According to rev-vdW-DF2, the reaction RhCp(CO)2* → RhCp(CO)* + CO* on Rh(111) precovered with 10.2 O per nm² (supercell area of 1.57 nm²) has a Rh-C bond length in the transition state (breaking bond) of 3.01 Å, a modulus of the imaginary harmonic frequency of the transition structure on a rigid slab of 52 cm-1, a transition-state net Bader charge of the adsorbate of 0.40 e and a ΔE_ZPE‡ for the forward reaction of 0.00 eV.